Computed values

CsFeO₂ (Fd3̄m, no. 227), start: r²SCAN by G₀W₀@r2SCAN -> QP gap Eg from r2SCAN-based G0W0 4.29 eV, minimum direct quasiparticle gap within a single spin channel (G_0W_0, r²SCAN starting point) 4.32 eV, exchange splitting of the conduction band minimum from G0W0 on top of r2SCAN 0.00 eV, energy separation between the spin-up and spin-down valence band maxima in single-shot GW starting from r2SCAN 0.00 eV
ZnNiGe₂O₆ (C2/c, no. 15), start: r²SCAN by G₀W₀@r2SCAN -> QP gap Eg from r2SCAN-based G0W0 3.56 eV, minimum direct quasiparticle gap within a single spin channel (G_0W_0, r²SCAN starting point) 3.56 eV, exchange splitting of the conduction band minimum from G0W0 on top of r2SCAN 0.00 eV, energy separation between the spin-up and spin-down valence band maxima in single-shot GW starting from r2SCAN 0.00 eV
Mg₄VO₅ (I4/m, no. 87), start: r²SCAN by G₀W₀@r2SCAN -> QP gap Eg from r2SCAN-based G0W0 3.58 eV, minimum direct quasiparticle gap within a single spin channel (G_0W_0, r²SCAN starting point) 3.58 eV, exchange splitting of the conduction band minimum from G0W0 on top of r2SCAN 0.00 eV, energy separation between the spin-up and spin-down valence band maxima in single-shot GW starting from r2SCAN 0.00 eV
Cr2TeO6 (P42/mnm), start: r²SCAN by G₀W₀@r2SCAN -> QP gap Eg from r2SCAN-based G0W0 2.99 eV, minimum direct quasiparticle gap within a single spin channel (G_0W_0, r²SCAN starting point) 2.99 eV, exchange splitting of the conduction band minimum from G0W0 on top of r2SCAN 0.00 eV, energy separation between the spin-up and spin-down valence band maxima in single-shot GW starting from r2SCAN 0.00 eV
BaSrFe4O8 (P-31m), start: r²SCAN by G₀W₀@r2SCAN -> QP gap Eg from r2SCAN-based G0W0 4.22 eV, minimum direct quasiparticle gap within a single spin channel (G_0W_0, r²SCAN starting point) 4.23 eV, exchange splitting of the conduction band minimum from G0W0 on top of r2SCAN 0.00 eV, energy separation between the spin-up and spin-down valence band maxima in single-shot GW starting from r2SCAN 0.00 eV
trirutile Cr₂WO₆, start: r²SCAN by G₀W₀@r2SCAN -> QP gap Eg from r2SCAN-based G0W0 1.99 eV, minimum direct quasiparticle gap within a single spin channel (G_0W_0, r²SCAN starting point) 2.20 eV, exchange splitting of the conduction band minimum from G0W0 on top of r2SCAN 0.00 eV, energy separation between the spin-up and spin-down valence band maxima in single-shot GW starting from r2SCAN 0.00 eV
Ni₃O(OH)₄ (P3̄m1, no. 164), start: r²SCAN by G₀W₀@r2SCAN -> QP gap Eg from r2SCAN-based G0W0 4.24 eV, minimum direct quasiparticle gap within a single spin channel (G_0W_0, r²SCAN starting point) 4.30 eV, exchange splitting of the conduction band minimum from G0W0 on top of r2SCAN 0.00 eV, energy separation between the spin-up and spin-down valence band maxima in single-shot GW starting from r2SCAN 0.00 eV
Ruddlesden-Popper Sr₃Fe₂O₆, start: r²SCAN by G₀W₀@r2SCAN -> QP gap Eg from r2SCAN-based G0W0 2.71 eV, minimum direct quasiparticle gap within a single spin channel (G_0W_0, r²SCAN starting point) 2.85 eV, exchange splitting of the conduction band minimum from G0W0 on top of r2SCAN 0.00 eV, energy separation between the spin-up and spin-down valence band maxima in single-shot GW starting from r2SCAN 0.00 eV
YMoO₃ (Pnma, no. 62), start: r²SCAN by G₀W₀@r2SCAN -> QP gap Eg from r2SCAN-based G0W0 2.37 eV, minimum direct quasiparticle gap within a single spin channel (G_0W_0, r²SCAN starting point) 2.37 eV, exchange splitting of the conduction band minimum from G0W0 on top of r2SCAN 0.00 eV, energy separation between the spin-up and spin-down valence band maxima in single-shot GW starting from r2SCAN 0.00 eV
Na₃Fe₃TiO₈ (P2/m, no. 10), start: r²SCAN by G₀W₀@r2SCAN -> QP gap Eg from r2SCAN-based G0W0 2.84 eV, minimum direct quasiparticle gap within a single spin channel (G_0W_0, r²SCAN starting point) 2.87 eV, exchange splitting of the conduction band minimum from G0W0 on top of r2SCAN 0.00 eV, energy separation between the spin-up and spin-down valence band maxima in single-shot GW starting from r2SCAN 0.00 eV
CaMnF₆ (R3̄, no. 148), start: r²SCAN by G₀W₀@r2SCAN -> QP gap Eg from r2SCAN-based G0W0 6.94 eV, minimum direct quasiparticle gap within a single spin channel (G_0W_0, r²SCAN starting point) 6.94 eV, exchange splitting of the conduction band minimum from G0W0 on top of r2SCAN 0.06 eV, energy separation between the spin-up and spin-down valence band maxima in single-shot GW starting from r2SCAN 1.12 eV